## Cr2Te3 in R-3
PBEsol results
crystal density: 6.823 g/cm3
mean nearest-neighbour distance: 2.683 Å
lattice constant a: 6.768 Å
cell length c: 17.92 Å
first-shell ⟨d⟩ at the Cr site: 2.756 Å
measured: Cr2Te3 (P-31c): density 7 g/cm³

## BaCaO2 in P4/mmm, no. 123
HISS results
computed band gap E<sub>g</sub>: 4.1 eV

## Ti<sub>2</sub>NiAl<sub>3</sub> intermetallic in Cmmm, on the lattice of Ti2PtAl3
PBEsol results
density of states N(E) averaged over approximately E<sub>F</sub> ± 0.2 eV: 0.799 states/eV per atom

## HfOs<sub>4</sub>Zn<sub>2</sub>Ge (hafnium osmium zinc germanide) in P4/mmm
vdW-DF2 results
enthalpy of formation: 0.1 eV/atom

## Cd2 S1 Se2 Te1 Zn2 in Amm2
B1WC results
computed min. direct gap: 1.267 eV

## CdGaBiTe (cadmium gallium bismuth telluride) in R3m
LDA results
remark: doubtful: it includes the strain energy of another functional's geometry
enthalpy of formation: -0.1 eV/atom

## FeSn<sub>4</sub> intermetallic in P4/mcc, +1% biaxial strain in the (001) plane
PBEsol+DMFT results
max. long-lived d moment (PM state): 0.462 μ_B
largest instantaneous d-shell magnetic moment: 1.771 μ_B
quasiparticle mass enhancement 1/Z: 1.429

## HfZrW4 in F-43m
HSE06 results
atomic volume: 18 Å³/atom

## As1 Li2 S4 Tl1 in I-42m, +1.5% biaxial strain in the (100) plane
DD-r²SCANH results
computed min. direct gap: 2.979 eV
median photon energy of the optical transitions: 7.174 eV

## Mn<sub>3</sub>B<sub>4</sub> (manganese boride) in Immm, -2.4% biaxial strain in the (100) plane
LDA results
density of states N(E) averaged over approximately E<sub>F</sub> ± 0.2 eV: 0.703 states/eV per atom
DOS spin polarization near E<sub>F</sub>: 0.19 %
max. atomic spin moment m<sub>s</sub>: 1.272 μ_B
measured: unstrained Mn3B4 (orthorhombic, Immm): ordered moment 2.92 μB (for Mn, 4.2 K, Mn I site)

## BaCaPt in P4/nmm
PET-MAD-S 1.6 (machine-learned potential) results
G<sub>Hill</sub>: 14.63 GPa
modulus of elasticity (Hill average): 38.95 GPa
C<sub>11</sub>: 59.24 GPa
C<sub>12</sub>: 25.44 GPa
C<sub>13</sub>: 32.20 GPa
C<sub>33</sub>: 48.16 GPa

## Co<sub>9</sub>InSn<sub>2</sub> intermetallic in P-3m1
MACE-MPA-0 (machine-learned potential) results
minimum optical phonon frequency ω<sub>min</sub> at the Γ point (imaginary modes negative): 50.91 cm-1

## Sc<sub>3</sub>Ru<sub>2</sub>Zn<sub>4</sub> intermetallic in C2/m
r²SCAN results
bulk modulus B: 108 GPa

## RbK5P2 in P3m1
PBEsol results
remark: without LO-TO splitting
maximum zone-center phonon frequency (no LO-TO splitting): 170 cm-1

## Sb2O3 in P63mc, at 12 GPa
PBEsol results
hole effective mass m<sub>h</sub>* harmonically averaged over directions: 0.665 m_e

## Br1 Cl5 Cs2 Ru1 in I4mm
MS-PBEl results
density of states N(E) averaged over approximately E<sub>F</sub> ± 0.2 eV: 0.553 states/eV per atom
DOS spin polarization near E<sub>F</sub>: -100 %
max. atomic spin moment m<sub>s</sub>: 1.477 μ_B

## Be3ZnSTe3 in R3m
HSE06 results
bulk modulus B: 63 GPa

## BaSr3O8 in Fmmm, -3% uniaxial strain along [001]
HSE06 results
computed band gap E<sub>g</sub>: 4.2 eV

## Ba<sub>7</sub>In<sub>3</sub>O<sub>2</sub> (barium indium oxide) in Cmmm
PBEsol results
minimum optical phonon frequency ω<sub>min</sub> at the Γ point (imaginary modes negative): 31.20 cm-1

## In2 S1 Sn1 Te2 in P3m1
PBEsol results
remark: doubtful
density of states N(E) averaged over approximately E<sub>F</sub> ± 0.2 eV: 0.453 states/eV per atom

## MnNi<sub>10</sub> intermetallic in C2/m
PET-OMat-S (machine-learned potential) results
atomic volume: 11 Å³/atom

## Pb1 Se7 Te1 Zn7 in P3m1
PBEsol results
enthalpy of formation: -0.5 eV/atom

## ZrWSe2Te2 in P-3m1
v2-sregTM results
density of states N(E) averaged over approximately E<sub>F</sub> ± 0.2 eV: 0.491 states/eV per atom

## HfZrN<sub>2</sub> (hafnium zirconium nitride) in P-6m2, started as P-6m2
optB88-vdW results
density of states N(E) averaged over approximately E<sub>F</sub> ± 0.2 eV: 0.270 states/eV per atom